Simulation summary

Ti2NCl (P-6m2), C substituting for N, 1 in 9 by PBE -> cell parameter a 3.004 Å, length of lattice vector c 6.443 Å, average bond length at the dopant site (6 nearest neighbors) 2.185 Å, change in average atomic volume 0.548 %
InBPSb (P3m1) by PBEsol -> cell parameter a 3.877 Å, length of lattice vector c 6.598 Å, calculated density 5.383 g/cc, average distance from each atom to its closest neighbor 2.198 Å, smallest interatomic separation 1.974 Å
PtSSe (P2/m) by PBE+D3(BJ) -> cell parameter a 4.804 Å, b lattice parameter 3.662 Å, length of lattice vector c 6.361 Å, β (conventional cell) 90.71 °
CsFe2SiAs (I4mm, No. 107) by PBEsol -> cell parameter a 3.668 Å, length of lattice vector c 15.45 Å, calculated density 5.553 g/cc, average distance from each atom to its closest neighbor 2.543 Å, smallest interatomic separation 2.274 Å
icosahedral boron arsenide (B6As), substitutional silicon impurity at the boron site (Si_B) (next to 6 B), 1 in 24 by r2SCAN -> cell parameter a 6.178 Å, length of lattice vector c 12.16 Å, average bond length at the dopant site (6 nearest neighbors) 2.037 Å, change in average atomic volume 3.933 %
Ti5Se4 (I4/m) by r2SCAN -> cell parameter a 9.680 Å, length of lattice vector c 3.496 Å
InGa4As5 (I-4, No. 82) by PBEsol -> cell parameter a 9.078 Å, length of lattice vector c 5.748 Å
CdZnNbVO7 (P1) by PBE -> cell parameter a 5.364 Å, b lattice parameter 5.429 Å, length of lattice vector c 5.907 Å